DFT results

[GGA-PBEsol] full-Heusler MnCo2Sn, uniaxial strain ∥ [110]: +3%, transverse dimensions constant (remark: without LO-TO splitting): maximum zone-center phonon frequency (no LO-TO splitting) = 248 cm⁻¹
[PET-OMat-S (machine-learned potential)] Al5P3As2 (R3m, No. 160): lowest ω_opt(Γ) (< 0 if imaginary) = 57.64 cm⁻¹